Calculated properties

Within r2SCAN+rVV10, the (100) surface of In3O4 in Fd-3m is found to have a work function φ of 3.6 eV. Within r2SCAN+rVV10, monoclinic Y4Ta20Bi4Sb7O4 in P2/m is found to have a V/N of 19 Å^3/atom. rhombohedral Hf2AsSe2 in R-3m (spin-orbit: if heavy) was studied in the Boltzmann equation for a metal (r2SCAN, scaled by Ziman's formula, with PBEsol's spin-orbit correction), where its Ziman resistivity ρe-ph at T = 77 K (r²SCAN plus SOC correction, if any) equals 14.01 micro-ohm cm. hexagonal MgCo6Ge2Si4 in P6/mmm was studied in DFT (PBEsol), where its ρ equals 6.82 g/cm^3, its formation energy ΔEcp relative to the most competing phases equals 78 meV/atom and its density of states at the Fermi level equals 0.38 per eV per atom. brookite titanium(IV) oxide was studied in r2SCAN meta-GGA, where its ρ equals 4.12 g/cm^3, its formation energy ΔEcp relative to the most competing phases equals -146 meV/atom and its crystal binding energy relative to isolated atoms equals 6.78 eV atom⁻¹. When it is measured, the density is 4.1 g/cm³ (brookite, specific gravity). When TiO2 (phase not stated) is measured, the cohesive energy is 456 kcal/mol (total bonding energy per mole of formula units). tetragonal HfZrCl8 in I-4m2 was studied in HSE06 hybrid DFT, where its calculated E_gap equals 3.9 eV. Within r2SCAN meta-GGA, tetragonal Sc4In4N in P4/mmm is found to have a ρ(300 K) of 25 micro-ohm cm. Zn3Al in R-3m was studied in r2SCAN meta-GGA, where its rms group velocity of electrons at the Fermi energy equals 11.44 10⁵ m/s, its ωp,a equals 7.52 eV, its b-axis plasma energy ħω_p equals 7.52 eV and its ωp (E ∥ c) equals 8.06 eV.